- monoclinic Ga₂O₃, niobium atom occupying a gallium lattice site, charge +1, spin 1/2, on the Ga site with 6 O at a mean 2.00 Å, about Cs symmetry, nucleus: Ga with 6 O at 1.92 to 2.08 Å, 3.12 Å from the atom with the most spin, mean of 2 alike: DFT-HSE06 quadrupole coupling eQVzz/h of ⁶⁹Ga 8.42 MHz, field-gradient asymmetry η 0.43, net spin on the atom (in its Voronoi cell) 0.012 electrons, net s spin on the atom (in its PAW sphere) 0.010 electrons, net p spin on the atom (in its PAW sphere) 0.004 electrons, net d spin on the atom (in its PAW sphere) 0.001 electrons
- GaN, vacancy–manganese defect pair (V_N–Mn_Ga), charge 0, spin 5/2, about Cs symmetry, nucleus: Ga with 4 N at 1.91 to 1.96 Å, 3.19 Å from the atom with the most spin, mean of 2 alike: PBEsol on HSE06 geometries quadrupole coupling eQVzz/h of ⁶⁹Ga -8.22 MHz, net spin on the atom (in its Voronoi cell) 0.014 electrons